DFT results

DFT-HSE06 gives Cd₂Zn₂S₃Se (R3m, No. 160) a ΔEf of -0.80 eV per atom.
rev-vdW-DF2 gives W₄SeTe₇ (Pm, No. 6) a ΔEf of -0.11 eV per atom.